{"compound": "gas-phase dissociation Mg(NEtMe)(OH)⁺ → Mg(OH)⁺ + NEtMe", "method": "ωB97M-V//ωB97X-D3(BJ)", "remark": "not checked against measurements", "D(0 K) [eV]": 3.06}
{"compound": "clean Ru(0001) single-crystal surface", "system": "ordered monolayer of the thiol C11H24OS (R-SH → RS* + ½ H2, R = 11-hydroxyundecyl)", "method": "optB88-vdW on rev-vdW-DF2 geometries", "remark": "this kind of calculation missed its lab check", "surface density that minimises the energy per adsorbed molecule (3.97, 4.54 and 5.29 compared) [molecules/nm²]": 4.54}
{"compound": "rhombohedral zinc indium gallium oxide ZnInGaO4", "space_group": "R3m", "system": "substitutional yttrium on the gallium site, ordered model, charge q = 0, n_def = 1×10²⁰ cm⁻³", "method": "r²SCAN + T-matrix and Boltzmann transport", "remark": "this method missed its lab check; the real, disordered material conducts heat much less well", "mean phonon-defect scattering rate τ⁻¹ at a frequency of 0.5 THz [ns⁻¹]": 0.0047, "mean phonon-defect scattering rate τ⁻¹ at a frequency of 1 THz [ns⁻¹]": 0.089, "mean phonon-defect scattering rate τ⁻¹ at a frequency of 1.5 THz [ns⁻¹]": 0.62, "mean phonon-defect scattering rate τ⁻¹ at a frequency of 2 THz [ns⁻¹]": 4.9, "mean phonon-defect scattering rate τ⁻¹ at a frequency of 3 THz [ns⁻¹]": 41, "mean phonon-defect scattering rate τ⁻¹ at a frequency of 4 THz [ns⁻¹]": 43}
{"compound": "Pd_Ti in TiSi2(111) (C54 phase, Si-terminated, site depth 1.0 Å)", "system": "axis convention a < b < c", "method": "rev-vdW-DF2", "remark": "this method missed its lab check on pure metals; the clean surface is partly reconstructed", "substitution energy of Pd for Ti relative to bulk Pd and bulk Ti [eV]": 0.57, "segregation energy relative to the equivalent site 4.7 Å below the surface (negative if this site is favored) [eV]": -1.06}
{"compound": "Ga-doped, O-deficient tetragonal Hf0.75Zr0.25O2 (P42/nmc) with Ga on 6.25% of cation sites and compensating vacancies on 1.56% of O sites", "system": "fully relaxed, single Hf23Zr7Ga2O63 SQS", "method": "r²SCAN+rVV10", "remark": "this method missed its lab check; the tetragonal cell is distorted, and is tetragonal only on average; the cell is held, and may deform if free; functionals disagree widely", "tr(ε^S)/3 (static, relative)": 48.1, "lowest principal clamped static permittivity ε^S": 31.3, "ε_2^S (static, ε_1^S ≤ ε_2^S ≤ ε_3^S, principal values)": 48.1, "highest principal static relative permittivity at constant strain": 64.9}
{"compound": "β-Ga2O3", "space_group": "C2/m", "system": "oxygen-site vacancy, O site in a shell of 3 Ga, mean radius 1.91 Å, charge states +1 and 0 with net moments of 1 μB and 0 μB respectively, the 0 state being metastable", "method": "DFT (r2SCAN)", "remark": "one charge is never the lowest (negative U); the host also self-traps holes; such values missed their lab check", "FWHM at 0 K of the luminescence from hole capture by a centre of charge 0 [eV]": 0.50}
{"compound": "exchange reaction SiF4(g) + Al(CH3)2Cl(g) → SiClF3(g) + Al(CH3)2F(g)", "method": "ωB97M-V//ωB97X-D3(BJ)", "remark": "not checked against measurements", "reaction enthalpy ΔH_r (298 K) [kJ mol⁻¹]": 30.4, "molar Gibbs energy change on reaction at 100 °C and a pressure of 1 bar [kJ mol⁻¹]": 24.8, "molar Gibbs energy change on reaction at 200 °C and a pressure of 1 bar [kJ mol⁻¹]": 23.2, "molar Gibbs energy change on reaction at 300 °C and a pressure of 1 bar [kJ mol⁻¹]": 21.6, "molar Gibbs energy change on reaction at 400 °C and a pressure of 1 bar [kJ mol⁻¹]": 20.0}
{"compound": "the gas-phase dissociative electron attachment e⁻ + SbF2Cl → SbF2⁻ + Cl", "method": "CCSD(T)//ωB97X-D3(BJ)", "remark": "not checked against measurements", "E_th (thermochemical, 0 K) [eV]": 2.22}
{"compound": "N-bonded H_i⁺ at the (10-10) 180° domain wall in w-GaN", "system": "IDB* zigzag wall, q = +1, 99 Å² of wall per defect", "method": "r²SCAN+rVV10", "minimum bond length at H in the minimum-energy configuration at the domain wall [Å]": 1.02, "Q_B(H), lowest-energy site at the wall [e]": 0.30, "shortest bond distance around H in the more stable domain [Å]": 1.01, "H Bader charge in the more stable domain [e]": 0.25}
{"compound": "an isolated pair of neutral Si and Mn atoms", "system": "lowest electronic state found, head-on collision, by centre-of-mass energy", "method": "scalar-relativistic Hartree-Fock", "remark": "not checked against measurements", "classical turning point at 1000 eV [Å]": 0.4474, "classical turning point at 3000 eV [Å]": 0.2948}
{"compound": "fluorinated monoclinic HfO2(-111), with 18.3 F per nm²", "system": "reaction Hf(OCH3)3* + F* → Hf vacancy + HfF(OCH3)3(g) at a top Hf atom (originally bonded to already come out onto the surface, 6.3 Å from its site, and has 6 F), in a rebuilt form of the surface, 1.31 nm² cell", "method": "ωB97M-V//r²SCAN+rVV10", "remark": "not checked against measurements; includes a rearrangement of the surface; the surface has many rebuilt forms, and lower ones may exist; the surface is metastable, as it has a lower form", "desorption energy of the volatile etch product [eV]": 3.83}
{"compound": "reaction Al(N(CH3)2)2(dmap)* → Al(N(CH3)2)2* + dmap* on Al/Ni-terminated NiAl(110)", "system": "dmap: 1-dimethylamino-2-propoxide", "method": "harmonic transition-state theory on rev-vdW-DF2", "remark": "this method missed its lab check on barriers", "log10 k_f(200 °C) in s⁻¹": 1.4, "log10 k_f(300 °C) in s⁻¹": 3.6, "log10 k_f(400 °C) in s⁻¹": 5.1, "log10 of the reverse rate constant in s⁻¹ at 300 °C, per site at unit coverages": 6.5, "log10 of the fraction of gas-phase collisions with the surface that lead to reaction at 300 °C": 0.0}
{"compound": "thermal ALD cycle MoCl5 / purge / Zn(C2H5)2 / purge for Mo on Mo(110)", "system": "doses: 10 Pa for 2 s then 100 Pa for 10 s, with 5 s purges", "method": "a mean-field microkinetic model on optB88-vdW//rev-vdW-DF2 (worse than guessing on published processes)", "remark": "this model missed its lab check; no growth of Mo, with solid C favoured; that may be false, as this functional puts deposition too far uphill", "net GPC (Mo, 300 °C) [atoms/nm²]": 0.00, "net GPC (Mo, 400 °C) [atoms/nm²]": 0.00}
{"compound": "polar orthorhombic (Pca21) ZrO2 with Dy on 12.5% of the cation sites and compensating vacancies on 3.12% of the O sites", "system": "stress-free, one quasi-random Zr28Dy4O62 cell, uniform polarization reversal through the tetragonal structure", "method": "r²SCAN+rVV10", "remark": "not checked against measurements; a more distorted form of the stress-free polar phase is lower; the reversed state isn't stable", "barrier to the t-phase [meV per formula unit]": 5.4}
{"compound": "amorphous 10:1:1 indium-gallium-zinc oxide", "system": "O atom (of a hydroxyl; neighbours Zn at 2.13 Å (which has 5 O), In at 2.20 Å (6 O), In at 2.28 Å (5 O); H at 1.003 Å; 1.0 Å from the defect) at interstitial H (charge +1; as a hydroxyl; nearest metals Zn at 2.4 Å, In at 2.6 Å, Ga at 2.6 Å, In at 2.7 Å and In at 2.8 Å)", "method": "LAK ΔSCF on r²SCAN geometries", "remark": "a learned potential made the glass; without the cell's charged background, about 0.2 eV higher per unit of positive charge", "O 1s BE shift vs. mean O BE of the defect-free film [eV]": 1.73}
{"compound": "wurtzite GaN", "space_group": "P63mc", "system": "Mg migration by the vacancy mechanism, path: the lowest for long-range travel within one plane, on Ga's site, paired with a vacancy of Ga, charge -4", "method": "DFT (r2SCAN)", "remark": "the pair may not be bound; not checked against measurements", "migration barrier [eV]": 2.20}